Computed values

organosilicate glass (SiCOH) with 25% of the bridging O atoms replaced by CH2 (Si32C16O48H32 supercell), reaction Si-O + NH3 → Si-NH2 + H-O of one molecule with one Si-O bond, at one 1.62 Å bond picked for a low transition state, with the attacked Si bonded to 4 O, and the leaving O to 2 Si at an angle of 135° to the bond by rev-vdW-DF2 on r²SCAN+rVV10 geometries (remark: the same calculation in r2SCAN+rVV10 missed its lab check on reaction energies; the glass is a bond-switching model) => overall reaction energy from the free gas molecule and guest-free glass to the product (negative if downhill) 0.33 eV
substitutional W on the Ta site in amorphous Ta50C25N25, mean over sites by RPBE on r²SCAN geometries (remark: not checked against measurements; a learned potential made the glass) => E_sub (vs. bulk W and bulk Ta) 1.15 eV
layered hexagonal (held flat) ZnO with uncompensated vacancies on 4.17% of the O sites, stress-free, Zn48O46 cell by DFT-r2SCAN (remark: not checked against measurements) => cell parameter a 3.392 Å, cell parameter c 4.494 Å
Cu substituting for Ni at the (101) twin boundary in MnP-type NiSi, most stable site, one solute atom per 1.01 nm² by DFT-r2SCAN => shortest Cu-Si distance from the solute 2.31 Å, shortest Cu-Ni distance from the solute 2.53 Å, net Bader charge of the Cu solute -0.05 e, V_Voronoi of the Cu solute 13.5 Å³
β-trisilicon tetranitride, pair made of an Al substitutional on Si and the H interstitial, charge -1, spin 1/2, about Cs symmetry, nucleus: Si with 4 N at 1.73 to 1.74 Å, 2.71 Å from the atom with the most spin by DD-PBE0 on HSE06 geometries (remark: this charge is never the stable one) => ∫(ρ↑ − ρ↓) dV over the atom's Voronoi cell -0.001 electrons
tungsten silicide, [1-11] step on the (110) surface, C11b structure, unreconstructed, one layer high, from the vicinal (3 2 -1) surface with terraces 9.8 Å wide, lowest-energy edge termination in PBEsol at midway chemical potentials, whose least coordinated atom is Si with 5 neighbours, stoichiometric, mean over the Si atoms with 8 neighbours within 3.13 Å by DFT-PBEsol => displacement u⊥ from the bulk lattice site (normal to the vicinal plane, positive outwards) 0.01 Å, average relative bond-length change Δd/d_bulk -0.1 %
amorphous Ru72B28 with one added Rh atom, relaxed from the largest voids, mean over sites by DFT-r2SCAN (remark: not checked against measurements; a learned potential made the glass; other atoms move most in some hops) => solution energy at the saddle point of the lowest-barrier hop, relative to bulk Rh 2.30 eV
monoclinic Al8Mo3 (No. 12), vacancies created by randomly removing Al atoms, 6.1 per 100 lattice sites, or 8% of the Al sites, atoms at rest, averaged over directions by PBEsol + Kubo-Greenwood (remark: not checked against measurements; unreliable and perhaps mostly an artifact, as the method gives even the perfect crystal a sizable resistivity; the host has few or slow carriers, so it may be off severalfold) => ρ_res 812 μΩ·cm, residual resistivity per unit defect concentration 130 μΩ cm per % of sites
amorphous InGaZnO4 of low density (5.53 g/cm³), H atom (of a hydroxyl; nearest O at 0.982 and 1.77 Å; its O has In at 2.20 Å (which has 4 O), In at 2.38 Å (6 O), In at 2.50 Å (5 O)) at interstitial H (charge -1; as a hydroxyl; nearest metals Ga at 2.4 Å, In at 2.6 Å, In at 2.8 Å, Ga at 2.8 Å and In at 2.8 Å) by HSE06 on r²SCAN geometries (remark: such values missed their lab check, which had only other elements; a learned potential made the glass; the structure isn't a minimum in HSE06; metals trap two of the electrons, and in HSE06 such forms are almost never as stable as charge +1; includes a lasting rearrangement of the glass) => ²H quadrupolar coupling constant (C_Q) 0.240 MHz, quadrupolar asymmetry 0.07
adsorbed SiFI2 on Si-terminated NbSi2(10-12) by rev-vdW-DF2 (remark: some starts fell apart, so it may be short-lived) => d_min(Si–Nb), adsorbate Si to surface Nb 2.56 Å, d_min(I–Si), adsorbate I to surface Si 3.08 Å, d_min(I–Nb), adsorbate I to surface Nb 3.12 Å, fluorine–silicon bond length in the adsorbate 1.62 Å, maximum Si-I bond length within the adsorbate 2.70 Å
pair of neutral Zr atoms in vacuum, lowest electronic state found, head-on collision, by centre-of-mass energy by scalar-relativistic r²SCAN (remark: not checked against measurements) => internuclear separation at closest approach for E = 1000 eV 0.652 Å, internuclear separation at closest approach for E = 3000 eV 0.466 Å
cleavage of the Si–O bond in Si(CH3)3-OSiH3, a molecular model of low-k organosilicate glass, by the OH⁻ ion in water, 3 further explicit waters, etchant at 1 mol/L, associative path by ωB97M-V/SMD//B3LYP-D4 (remark: this method missed its lab check) => ΔE‡_elec(gas) contribution to ΔG‡ (25 °C) -57.9 kJ mol⁻¹, implicit solvation contribution to the free energy barrier at 25 °C 61.4 kJ mol⁻¹, ZPE contribution to ΔG‡ at 25 °C 11.1 kJ mol⁻¹, ΔH_therm contribution to ΔG‡(25 °C) -2.8 kJ mol⁻¹, −TΔS contribution to ΔG‡ at 25 °C 59.4 kJ mol⁻¹